| compound | system | functional | remark | result |
|---|---|---|---|---|
| C14 HfAl2 | valence-band holes | r²SCAN+SOC | The undoped crystal's own electrons and holes change the coefficient by 10 μV/K or more up to 10²¹ per cm³ at 300 K, up to 10²¹ at 600 K and up to 10²¹ at 900 K, and the second set's often at heavier doping and lower temperature too. Those values, of which some even have their sign reversed, hang on the overlap, and on giving electrons and holes the same relaxation time. HSE06 gives these bands no gap | Seebeck coefficient at 900 K (doping 1e+19 per cm³) -8 μV/K |
| R-3m Bi2GeTe4(0001)/Fm-3m PbF2(111) interface | - | r²SCAN+rVV10 with HSE06 band edges | this method missed its lab check | conduction offset (film less substrate) -2.59 eV |